{"formula": "HfCoAl", "sg": "P31m", "case": "Ru substituting for Co (9-fold site), 1 in 9", "xc": "r2SCAN+rVV10", "ΔE_sub [eV]": -0.35}
{"formula": "B1 CdSe", "case": "Li_Cd center, 1 of 16 replaced", "xc": "DFT-PBEsol", "ΔE_sub [eV]": -0.66}
{"formula": "MgAg2SiSSe3", "sg": "Cm", "case": "Cl substituting for Se (site 1 of 2), 1 in 12", "xc": "hybrid DFT (HSE06)", "ΔE_sub [eV]": 0.49}
{"formula": "hexagonal GaMo4GeC2", "sg": "P-6m2, #187", "case": "Sb_Ge center, 1 of 4 replaced", "xc": "DFT (r2SCAN)", "ΔE_sub [eV]": 0.87}
{"formula": "monoclinic AgNCO", "sg": "P21/m, #11", "case": "Ta_Ag center, 1 of 8 replaced", "xc": "rVV10", "ΔE_sub [eV]": 2.10}
{"formula": "tetragonal CuSrSi3", "sg": "I4mm, #107", "case": "In_Si center (5-fold site), 1 of 27 replaced", "xc": "MACE-MPA-0 (machine-learned potential)", "ΔE_sub [eV]": 0.40}
{"formula": "monoclinic ZnBe2Te3", "sg": "Cc, #9", "case": "Cu_Zn center, 1 of 6 replaced", "xc": "hybrid DFT (HSE06)", "remark": "doubtful: it includes the strain energy of another functional's geometry", "ΔE_sub [eV]": 1.49}
{"formula": "trigonal NbRb2F6", "sg": "P-3m1, #164", "case": "O_F center, 1 of 18 replaced", "xc": "DFT-PBEsol", "remark": "doubtful: it relaxed to a cell whose proportions differ from the given one's by over 8%", "ΔE_sub [eV]": -0.53}
{"formula": "tetragonal Al4Ni2RhRu", "sg": "P4/mmm, #123", "case": "Ag_Ru center, 1 of 4 replaced", "xc": "hybrid DFT (HSE06)", "remark": "doubtful: it includes the strain energy of another functional's geometry", "ΔE_sub [eV]": 2.40}
{"formula": "orthorhombic LaInO3", "sg": "Pnma", "case": "Y substituting for In, 1 in 8", "xc": "DFT (r2SCAN)", "ΔE_sub [eV]": -4.77}
{"formula": "rock-salt TiC", "sg": "Fm-3m, #225", "case": "Rh_Ti center, 1 of 16 replaced", "xc": "SevenNet-l3i5 (machine-learned potential)", "ΔE_sub [eV]": 3.81}
{"formula": "hexagonal SnAgLa3S7", "sg": "P63, #173", "case": "Br_S center (site 3 of 3), 1 of 28 replaced", "xc": "DFT-PBEsol", "ΔE_sub [eV]": 0.89}
{"formula": "L21 AlCu2Ti", "case": "Co_Al center, 1 of 8 replaced", "xc": "TM", "remark": "doubtful: it includes the strain energy of another functional's geometry", "ΔE_sub [eV]": 1.14}
{"formula": "tetragonal Ir2BaBP", "sg": "I4mm, #107", "case": "C_B center, 1 of 5 replaced", "xc": "DFT-PBEsol", "ΔE_sub [eV]": 1.84}
{"formula": "orthorhombic ReMo2ZrS8", "sg": "Pmm2, #25", "case": "Fe_Mo center (site 2 of 2), 1 of 4 replaced", "xc": "BEEF-vdW", "remark": "doubtful: it includes the strain energy of another functional's geometry", "ΔE_sub [eV]": 1.40}
{"formula": "L12 Rh3Ta", "sg": "Pm-3m, #221", "case": "Pb_Rh center, 1 of 24 replaced", "xc": "DFT-PBEsol", "ΔE_sub [eV]": 1.94}
{"formula": "Lu2Si2O7", "sg": "C2/m", "case": "La substituting for Lu, 1 in 6", "xc": "DFT (r2SCAN)", "ΔE_sub [eV]": 0.21}
{"formula": "monoclinic Ta3Ti3Ge4", "sg": "C2, #5", "case": "As_Ge center (site 2 of 3), 1 of 12 replaced", "xc": "DFT-PBEsol", "ΔE_sub [eV]": -0.16}
{"formula": "hexagonal Ni2SrGe", "sg": "P63/mmc, #194", "case": "Cu_Ni center, 1 of 16 replaced", "xc": "DFT-PBEsol", "ΔE_sub [eV]": 0.27}
{"formula": "trigonal IrTiP", "sg": "P31m, #157", "case": "S_P center (9-fold site), 1 of 9 replaced", "xc": "SCAN+rVV10", "ΔE_sub [eV]": 0.89}
{"formula": "tetragonal GaAgS2", "case": "Au_Ag center, 1 of 8 replaced", "xc": "DFT (r2SCAN)", "ΔE_sub [eV]": 0.75}
{"formula": "CaNb2Ru3", "sg": "P4/mmm", "case": "W substituting for Nb, 1 in 8", "xc": "DFT-PBEsol", "ΔE_sub [eV]": 1.09}
{"formula": "fcc Fe", "sg": "Fm-3m, #225", "case": "Sb_Fe center, 1 of 27 replaced", "xc": "DFT (LDA)", "remark": "doubtful: it includes the strain energy of another functional's geometry", "ΔE_sub [eV]": -0.37}
{"formula": "HfGa2-type Al2Ti", "case": "Mg_Al center (next to 8 Al and 4 Ti), 1 of 16 replaced", "xc": "DFT-PBEsol", "ΔE_sub [eV]": 0.90}
{"formula": "Hf2Zr4CN5", "sg": "Pmmm", "case": "As substituting for N (site 1 of 3), 1 in 20", "xc": "BEEF-vdW", "remark": "doubtful: it includes the strain energy of another functional's geometry", "ΔE_sub [eV]": 4.54}
{"formula": "kyanite (Al2SiO5)", "sg": "P-1", "case": "Li substituting for Si (site 2 of 2), 1 in 8", "xc": "MS-PBEl", "remark": "doubtful: it includes the strain energy of another functional's geometry", "ΔE_sub [eV]": 8.81}
{"formula": "rock-salt ScSe", "sg": "Fm-3m", "case": "N substituting for Se, 1 in 16", "xc": "hybrid DFT (HSE06)", "remark": "doubtful", "ΔE_sub [eV]": -0.14}
{"formula": "C-type Gd2O3", "case": "H_O center, 1 of 24 replaced", "xc": "DFT-PBEsol", "ΔE_sub [eV]": 5.38}
{"formula": "trigonal MoN", "sg": "P31c, #159", "case": "As_Mo center (site 1 of 2), 1 of 24 replaced", "xc": "DFT-PBEsol", "ΔE_sub [eV]": 4.43}
{"formula": "orthorhombic Pt5Sc2Ge", "sg": "Pbam, #55", "case": "Hf_Sc center, 1 of 8 replaced", "xc": "DFT (r2SCAN)", "ΔE_sub [eV]": 0.71}
{"formula": "trigonal W2Ta2S7Te", "sg": "P3m1, #156", "case": "P_S center (site 5 of 7), 1 of 21 replaced", "xc": "r2SCAN+D3(BJ)-ATM+SOC", "ΔE_sub [eV]": 2.23}
{"formula": "hexagonal GaSrSi", "sg": "P-6m2, #187", "case": "Zn_Ga center, 1 of 8 replaced", "xc": "DFT (r2SCAN)", "ΔE_sub [eV]": -0.09}